| Compound | Symmetry | Method | Result |
|---|---|---|---|
| BaSnGe | P2_12_12_1 | HSE | calculated E_g^dir 0.68 eV; calculated energy gap including spin-orbit interaction 0.54 eV |
| Mg6Pd3Sn(11-1) surface | C2/c | r²SCAN | surface energy per unit area 0.98 J m-2 |